Within DFT (r2SCAN), Cu2HgGeSe2Te2 (space group Fmm2) (-0.8% biaxial strain in the (010) plane) is found to have a lowest zone-center optical phonon frequency (negative if imaginary) of 29.06 cm^-1.
Within rev-vdW-DF2, tetragonal Pd2LaMgGe (space group I-4m2) is found to have a V/N of 20.9 Å^3/atom.
tetragonal Nb2W2Ta (space group I4/mmm) was studied in r2SCAN+SOC, where its density of electronic states g(E) within roughly 0.2 eV on either side of the Fermi level equals 0.842 states/eV per atom.
Ag10PtAu (space group Fmmm) was studied in DFT (r2SCAN), where its E_f equals -0.03 eV per atom.